We ran HSE06 on Cu₅Pd (Cmmm) and found that its density of electronic states g(E) within roughly 0.2 eV on either side of the Fermi level is 0.215 states/eV per atom.